DFT results

When fluorite-type PtSn2 ((111) in-plane biaxial strain of +2%, no out-of-plane cell relaxation) is calculated with r²SCAN, the mean distance to the nearest neighbour is 2.819 Å, the shortest distance from Pt to its first shell of neighbours is 2.819 Å and the longest distance from Pt to its first shell of neighbours is 2.854 Å.
When GeS2 [Pa-3] is calculated with r2SCAN+D3(BJ), the density of states within about 0.4 eV of the Fermi level is 0.313 states/eV per atom and the energy relative to the I-42d structure is 428.7 meV/atom.
When Ba2LuO3F [P4/nmm] is calculated with GGA-PBEsol, the bulk modulus is 89 GPa.
When MgPtIn [I4mm] is calculated with rMS-RPBEl, the density of states within about 0.2 eV of the Fermi level is 0.288 states/eV per atom and the mean Fermi velocity is 8.931 10⁵ m/s.
We ran MACE-MPA-0 (machine-learned potential) on TiWO5 [Amm2] and found that its volume is 14 Å³/atom.
When Mg2ScAu [F-43m] is calculated with GGA-PBEsol, the elastic constant C44 is 65.79 GPa, the Drude plasma energy (mean over directions) is 3.127 eV, the resistivity times mean free path, ρλ (mean over directions) is 21.59 10⁻¹⁶ Ω m², the Poisson's ratio (Hill average) is 0.288, the longitudinal speed of sound in a polycrystal is 4.391 km/s and the transverse speed of sound in a polycrystal is 2.397 km/s.
We ran optB86b-vdW on TaRe2MoP4 [P3m1] and found that its calculated band gap is 0.0 eV.
When Cd3HgZn2Te6 [P3m1] is calculated with GGA-PBEsol (remark: without LO-TO splitting), the highest zone-center phonon is 188 cm-1.
When ScGe2InSe5 [P3m1] is calculated with r2SCAN+rVV10 (remark: without LO-TO splitting), the highest zone-center phonon is 286 cm-1.
We ran PET-OMat-S (machine-learned potential) on Nb3Mo3CuAl [Pmm2] (remark: without LO-TO splitting) and found that its highest zone-center phonon is 332 cm-1.
When Mg3ZnSi2O8 [Cm] ([001] axis strained by +3%, remaining dimensions unchanged) is calculated with HSE, the calculated band gap is 5.3 eV.
When In5P3As2 [I-4m2] is calculated with LDA, the formation energy is -0.2 eV/atom.
When YGa2Si2 [P-3m1] is calculated with HSEsol+SOC, the density of states within about 0.2 eV of the Fermi level is 0.239 states/eV per atom.
When AsNO [P-4] is calculated with r²SCAN, the lowest optical phonon at the zone centre (negative if imaginary) is 67.40 cm⁻¹, the mean lattice thermal conductivity at 300 K is 16.30 W/(m K), the lattice thermal conductivity across the c axis at 300 K is 18.64 W/(m K), the lattice thermal conductivity along the c axis at 300 K is 11.64 W/(m K) and the mean lattice thermal conductivity at 300 K with a single isotope of each element is 16.31 W/(m K).
We ran HISS on Ca2Pd [I4/mmm] (remark: doubtful) and found that its density of states within about 0.2 eV of the Fermi level is 0.428 states/eV per atom.
We ran HSE on Ta2CrCo [I4/mmm] and found that its density of states within about 0.4 eV of the Fermi level is 0.439 states/eV per atom, its spin polarisation near the Fermi level is 51.34 % and its largest spin moment on one atom is 1.741 μB.
When Ba2CaNbO6 [C2/m] (uniaxially strained by -3% along [100]) is calculated with r²SCAN, the lowest optical phonon at the zone centre (negative if imaginary) is 28.55 cm⁻¹.
We ran r²SCAN on Ba3Sr3As2PBr3 [Cm] and found that its static dielectric constant is 12.
When SnPt2S4Se2 [P3m1] (uniaxially strained by -1.5% along [1-100]) is calculated with DD-PBE0, the calculated band gap is 0.8 eV.
When SrCd2F6 [P-31m] is calculated with r²SCAN, the hole mass (harmonic mean over directions) is 3.676 m_e and the highest zone-centre vibration of the computed cell is 412.3 cm⁻¹.
When SrPb4SeS4 [Imm2] is calculated with r2SCAN+rVV10+SOC, the energy of mixing from SrPb4Se5 and SrPb4S5 in the Immm structure is -1.386 meV/atom.
When RbTlGe2Cl6 [R3] is calculated with r²SCAN (remark: doubtful: it relaxed to a cell whose proportions differ from the given one's by over 8%), the static dielectric constant is 10.
When Cs3RbPd2TeSe3 [P1] is calculated with vdW-DF3-opt2, the formation energy is -0.9 eV/atom.
We ran PET-OMAD-S (machine-learned potential) on In4GaP3Sb2 [R3m] (-0.8% equibiaxial strain in (11-20)) and found that its lowest optical phonon at the zone centre (negative if imaginary) is 27.57 cm⁻¹.
We ran GGA-PBEsol on Cs3KH4S4 [R3m] and found that its calculated band gap is 3.0 eV.
We ran PBEsol0 on ottemannite (Sn2S3) (uniaxially strained by +1.5% along [010]) (remark: without LO-TO splitting) and found that its highest zone-center phonon is 334 cm-1.
We ran GGA-PBEsol on La2AgAl7 [P-4m2] (remark: without LO-TO splitting) and found that its highest zone-center phonon is 392 cm-1.
When Zr3Zn [Pm-3n] is calculated with r2SCAN-L, the density of states within about 0.2 eV of the Fermi level is 0.918 states/eV per atom.
When CrSe [P63/mmc] is calculated with r²SCAN (remark: not the ground state; without LO-TO splitting), the highest zone-center phonon is 247 cm-1.
When NbCu2Al3 [P4/mmm] is calculated with PET-OMAD-S (machine-learned potential), the elastic constant C44 is 75.03 GPa, the Poisson's ratio (Hill average) is 0.346, the longitudinal speed of sound in a polycrystal is 5.551 km/s, the transverse speed of sound in a polycrystal is 2.695 km/s and the elastic Debye temperature is 373.2 K.
We ran r²SCAN on PtAu5 [Cmmm] ((100) in-plane biaxial strain of -3.6%, no out-of-plane cell relaxation) and found that its mean distance to the nearest neighbour is 2.753 Å, its shortest distance from Au to its first shell of neighbours is 2.750 Å and its longest distance from Au to its first shell of neighbours is 2.871 Å.
When Cd2HfO4 [C2/m] (+2.25% equibiaxial strain in (001)) is calculated with optB88-vdW, the energy relative to the unstrained cell is 5.833 meV/atom and the mean in-plane stress, positive in tension is 2.916 GPa.